According to HSE06@PBE, orthorhombic Si$_2$GeN$_4$ in Imma has a computed band gap E$_g$ of 3.0 eV.